Computed values

A Zn atom (bonded to 5 O; 2.54 Å from the defect) at interstitial H (charge +1; as a hydroxyl; nearest metals Ga at 2.5 Å, Zn at 2.5 Å, Zn at 2.7 Å, Ga at 2.7 Å and Ga at 2.8 Å) in amorphous InGaZnO4 (a-InGaZnO4) was studied in LAK on r2SCAN geometries (remark: such values missed their lab check; a learned potential made the glass; includes a lasting rearrangement of the glass), where its ⁶⁷Zn quadrupole coupling C_Q (eQV_zz/h) equals -12.0 MHz.
Within LAK on r2SCAN geometries, a Zn atom (bonded to 4 O; 3.83 Å from the defect) at interstitial H (charge -1; as H on metal; nearest metals Zn at 1.6 Å, Zn at 1.7 Å, Zn at 2.2 Å, Zn at 2.8 Å and Zn at 3.2 Å) in Ga-Zn-O in the amorphous phase (Ga:Zn at. ratio 1:5) (remark: such values missed their lab check; a learned potential made the glass; usually not the lowest form at this charge; includes a lasting rearrangement of the glass; the sign means little, as η is near 1) is found to have a ⁶⁷Zn quadrupole coupling C_Q (eQV_zz/h) of 18.3 MHz.
Within r2SCAN with semicore states, a Zn atom (bonded to 4 O at 1.91 to 2.03 Å) in amorphous In-Ga-Zn-O (In:Ga:Zn = 1:3:6) (sample 1, generated by quenching, no defect introduced) (remark: such values missed their lab check; a learned potential made the glass) is found to have a ⁶⁷Zn quadrupole coupling C_Q (eQV_zz/h) of 18.4 MHz.
Within HSE06 on r2SCAN geometries, a Zn atom (bonded to 4 O; 3.89 Å from the defect) at interstitial H (charge +1; as a hydroxyl; nearest metals Zn at 2.7 Å, In at 2.7 Å, In at 2.9 Å, Zn at 3.0 Å and In at 3.2 Å) in In-Zn-O in the amorphous phase (In:Zn at. ratio 2:1) (remark: such values missed their lab check; a learned potential made the glass) is found to have a ⁶⁷Zn quadrupole coupling C_Q (eQV_zz/h) of -22.9 MHz.
Within DFT (r2SCAN), a Zn atom (bonded to 4 O at 1.93 to 2.20 Å) in Ga-Zn-O in the amorphous phase (Ga:Zn at. ratio 1:2) (sample 2, generated by quenching, no defect introduced) (remark: such values missed their lab check; a learned potential made the glass) is found to have a ⁶⁷Zn quadrupole coupling C_Q (eQV_zz/h) of 29.9 MHz and a quadrupolar asymmetry parameter ηQ of 0.60.
A Zn atom (bonded to 4 O at 1.92 to 2.02 Å) in In-Zn-O in the amorphous phase (In:Zn at. ratio 1:5) (sample 2, generated by quenching, no defect introduced) was studied in HSE06 on r2SCAN geometries (remark: such values missed their lab check; a learned potential made the glass), where its ⁶⁷Zn quadrupole coupling C_Q (eQV_zz/h) equals 14.5 MHz.
Within HSE06 on r2SCAN geometries, a Zn atom (bonded to 4 O at 1.94 to 2.08 Å) in In-Zn-O in the amorphous phase (In:Zn at. ratio 1:1) (sample 2, generated by quenching, no defect introduced) (remark: such values missed their lab check; a learned potential made the glass) is found to have a ⁶⁷Zn quadrupole coupling C_Q (eQV_zz/h) of 22.3 MHz.
Within DFT (r2SCAN), a Zn atom (bonded to 4 O; 3.40 Å from the defect) at interstitial H (charge -1; as a hydroxyl; nearest metals In at 2.6 Å, In at 2.6 Å, Ga at 2.6 Å, In at 3.0 Å and In at 3.1 Å) in amorphous In-Ga-Zn-O (In:Ga:Zn = 2:1:1) (remark: such values missed their lab check; a learned potential made the glass; it may ionize in a larger cell; metals trap two of the electrons, and in HSE06 such forms are almost never as stable as charge +1; includes a lasting rearrangement of the glass) is found to have a ⁶⁷Zn quadrupole coupling C_Q (eQV_zz/h) of 18.4 MHz and a quadrupolar asymmetry parameter ηQ of 0.49.
A Zn atom (bonded to 4 O at 1.95 to 2.15 Å) in amorphous In-Ga-Zn-O (In:Ga:Zn = 1:3:2) (sample 7, generated by quenching, no defect introduced) was studied in DFT (r2SCAN) (remark: such values missed their lab check; a learned potential made the glass), where its ⁶⁷Zn quadrupole coupling C_Q (eQV_zz/h) equals 21.5 MHz and its quadrupolar asymmetry parameter ηQ equals 0.89.
A Zn atom (bonded to 4 O; 2.62 Å from the defect) at an O vacancy (charge +2; the missing O was bonded to 1 Ga and 3 Zn; nearest metals Ga at 2.5 Å, Zn at 2.6 Å, Zn at 2.7 Å, Zn at 2.8 Å and Ga at 3.6 Å) in Ga-Zn-O in the amorphous phase (Ga:Zn at. ratio 1:1) was studied in LAK on r2SCAN geometries (remark: such values missed their lab check; a learned potential made the glass; includes a lasting rearrangement of the glass), where its ⁶⁷Zn quadrupole coupling C_Q (eQV_zz/h) equals -20.0 MHz.
A Zn atom (bonded to 4 O; 2.47 Å from the defect) at interstitial H (charge -1; as a hydroxyl; nearest metals In at 2.4 Å, Zn at 2.5 Å, Zn at 2.6 Å, Zn at 2.8 Å and Zn at 2.9 Å) in In-Zn-O in the amorphous phase (In:Zn at. ratio 1:3) was studied in DFT (r2SCAN) (remark: such values missed their lab check; a learned potential made the glass; it may ionize in a larger cell; metals trap two of the electrons, and in HSE06 such forms are almost never as stable as charge +1; includes a lasting rearrangement of the glass), where its ⁶⁷Zn quadrupole coupling C_Q (eQV_zz/h) equals -21.1 MHz and its quadrupolar asymmetry parameter ηQ equals 0.88.
A Zn atom (bonded to 4 O; 2.89 Å from the defect) at an O vacancy holding one H (charge -1; as H on metal; the missing O was bonded to 3 In; nearest metals In at 1.9 Å, In at 2.2 Å, In at 2.4 Å, In at 2.5 Å and Ga at 3.6 Å) in amorphous In-Ga-Zn-O (In:Ga:Zn = 5:1:6) was studied in HSE06 on r2SCAN geometries (remark: such values missed their lab check; a learned potential made the glass; it may ionize in a larger cell; metals trap two of the electrons, and in HSE06 such forms are almost never as stable as charge +1; includes a lasting rearrangement of the glass), where its ⁶⁷Zn quadrupole coupling C_Q (eQV_zz/h) equals -10.7 MHz.
Within DFT (r2SCAN), a Zn atom (bonded to 4 O; 2.49 Å from the defect) at interstitial H (charge -1; as a hydroxyl; nearest metals Zn at 2.5 Å, Zn at 2.5 Å, In at 2.6 Å, In at 2.9 Å and In at 3.0 Å) in amorphous In-Ga-Zn oxide (In:Ga:Zn = 4:2:3) (remark: such values missed their lab check; a learned potential made the glass; it may ionize in a larger cell; metals trap two of the electrons, and in HSE06 such forms are almost never as stable as charge +1) is found to have a ⁶⁷Zn quadrupole coupling C_Q (eQV_zz/h) of 41.5 MHz and a quadrupolar asymmetry parameter ηQ of 0.41.
A Zn atom (bonded to 4 O; 2.58 Å from the defect) at an O vacancy (charge +2; the missing O was bonded to 2 Ga and 1 Zn; nearest metals Zn at 1.9 Å, Ga at 2.2 Å, Zn at 2.5 Å, Zn at 2.6 Å and Ga at 2.9 Å) in amorphous In-Ga-Zn-O (In:Ga:Zn = 1:1:2) was studied in DFT (r2SCAN) (remark: such values missed their lab check; a learned potential made the glass; includes a lasting rearrangement of the glass), where its ⁶⁷Zn quadrupole coupling C_Q (eQV_zz/h) equals 24.0 MHz and its quadrupolar asymmetry parameter ηQ equals 0.37.
A Zn atom (bonded to 3 O and 1 H; to 4 O without the defect; 1.84 Å from the defect) at an O vacancy holding one H (charge +1; as H on metal; the missing O was bonded to 2 Ga and 2 Zn; nearest metals Ga at 1.9 Å, Zn at 2.0 Å, Zn at 2.3 Å, Ga at 2.4 Å and Ga at 3.2 Å) in Ga-Zn-O in the amorphous phase (Ga:Zn at. ratio 5:1) was studied in HSE06 on r2SCAN geometries (remark: such values missed their lab check; a learned potential made the glass), where its ⁶⁷Zn quadrupole coupling C_Q (eQV_zz/h) equals 39.1 MHz.
Within LAK on r2SCAN geometries, a Zn atom (bonded to 4 O at 1.91 to 1.96 Å) in amorphous In-Ga-Zn-O (In:Ga:Zn = 2:2:1) (sample 6, generated by quenching, no defect introduced) (remark: such values missed their lab check; a learned potential made the glass; the sign means little, as η is near 1) is found to have a ⁶⁷Zn quadrupole coupling C_Q (eQV_zz/h) of 6.1 MHz.
Within HSE06 on r2SCAN geometries, a Zn atom (bonded to 4 O; 3.69 Å from the defect) at interstitial H (charge -1; as a hydroxyl; nearest metals Zn at 2.6 Å, In at 2.7 Å, In at 2.7 Å, Zn at 2.9 Å and In at 2.9 Å) in amorphous In-Ga-Zn-O (In:Ga:Zn = 2:1:2) (remark: such values missed their lab check; a learned potential made the glass; it may ionize in a larger cell; metals trap two of the electrons, and in HSE06 such forms are almost never as stable as charge +1) is found to have a ⁶⁷Zn quadrupole coupling C_Q (eQV_zz/h) of -22.9 MHz.
Within DFT (r2SCAN), a Zn atom (bonded to 4 O at 1.92 to 2.00 Å) in amorphous In-Ga-Zn-O (In:Ga:Zn = 3:1:2) (sample 4, generated by quenching, no defect introduced) (remark: such values missed their lab check; a learned potential made the glass) is found to have a ⁶⁷Zn quadrupole coupling C_Q (eQV_zz/h) of 12.9 MHz and a quadrupolar asymmetry parameter ηQ of 0.14.